DFT results

Ga3InO6 (space group P-1), native Ga interstitial (Ga_{i}), at the allowed chemical potentials that minimize its formation energy by r²SCAN with HSE06 band edges (remark: further charges may be stable) -> formation energy with Fermi level at valence band top (charge +3) -5.90 eV, formation energy with Fermi level at valence band top (charge +2) -2.27 eV, formation energy with Fermi level at valence band top (charge +1) 1.40 eV, formation energy with Fermi level at valence band top (charge 0) 5.13 eV
(0001)-oriented SrZrB2O6 surface (space group R-3), terminated by half a plane of Sr over BO3, from the bulk band edges by r²SCAN -> ionization potential 5.00 eV
PtS (space group P42/m), V on Pt's site, site 2c at 0 0.5 0, in the growth that favours it most by r²SCAN with HSE06 band edges (remark: further charges may be stable) -> formation energy with Fermi level in mid gap 0.95 eV
(331)-oriented cubic PtK2Br6 surface (space group Fm-3m), terminated by 2 Br (out of KBr3) over KBr (out of KBr3) and Pt, from the bulk band edges by r²SCAN+rVV10 -> electron affinity 5.57 eV